Calculated properties

According to PET-OMat-S (machine-learned potential), TiTaCo2 (#123) has a K0 of 190 GPa. According to SevenNet-l3i5 (machine-learned potential), FeCoNi2 (#166) has a K0 of 124 GPa. According to MACE-MPA-0+D3(BJ) (machine-learned potential), Y3NbO7 (#63) has a K0 of 143 GPa. At the PET-OMAD-S (machine-learned potential) level, rocksalt LaP shows a K0 of 68 GPa. Experimentally, it has a bulk modulus of 67 GPa. According to DFT (PBEsol), GaAl2As2Bi (#156) (using the GaAl2As2Sb cell parameters) has a K0 of 66 GPa. At the MACE-MPA-0+D3(BJ) (machine-learned potential) level, δ-HAlO2 (#58) shows a K0 of 223 GPa. Experimentally, HAlO2 (phase not stated) has a bulk modulus of 134 GPa. According to DFT (LDA), W2ReO9 (Cmmm) has a K0 of 268 GPa. At the MACE-MPA-0 (machine-learned potential) level, NbWTiVO8 (#8) shows a K0 of 138 GPa. At the PBEsol+D3(BJ) level, BaAl2 (#227) shows a K0 of 52 GPa. At the PBE+D4 level, ordered InSe0.5S0.5 (#187) shows a K0 of 31 GPa. At the DFT (PBE) level, ordered Ta0.5Nb0.5P (#44) shows a K0 of 197 GPa. According to PET-OMAD-S (machine-learned potential), ordered ZnS0.5Te0.5 (#160) has a K0 of 58 GPa. According to SevenNet-0+D3(BJ) (machine-learned potential), SnSi6C7 (#160) has a K0 of 194 GPa. According to DFT (PBEsol), MgBr2 (#194) has a K0 of 30 GPa. According to SevenNet-l3i5 (machine-learned potential), MoReC2Te2 (#10) (remark: doubtful: it relaxed to a cell whose proportions differ from the given one's by over 8%) has a K0 of 156 GPa. According to SevenNet-l3i5 (machine-learned potential), Sr2ScTaO6 (#38) has a K0 of 131 GPa. At the PET-OMAD-S (machine-learned potential) level, TaVWC2 (R3m) shows a K0 of 271 GPa. At the DFT (PBE) level, rocksalt YBi shows a K0 of 54 GPa. According to MACE-MPA-0 (machine-learned potential), Fe4Co3Mn (#65) has a K0 of 179 GPa. According to DFT (PBE), La2FeBiO6 (#148) (remark: not the ground state) has a K0 of 103 GPa. At the DFT (PBEsol) level, Mg2Pb (#225) (using the Mg2Sn cell parameters) shows a K0 of 47 GPa. In the lab, unstrained Mg2Pb (Fm-3m) shows a bulk modulus of 38.6 GPa (Voigt average from measured stiffnesses). According to Stillinger-Weber (force field), ordered CdS0.5Se0.5 (#115) has a K0 of 57 GPa. According to PET-OMat-S (machine-learned potential), ordered Mg0.25Cd0.5Zn0.25Se (#82) has a K0 of 47 GPa. At the MACE-MPA-0 (machine-learned potential) level, ordered PbS0.5Se0.5 (#12) shows a K0 of 46 GPa.